Computed values

Formula & Symmetry & Case & Functional & Surface energy γ [J m⁻²] \\
\hline
Ba3Au & R-3m & (11-20) surface, 6.9 Å film & r²SCAN & 0.41 \\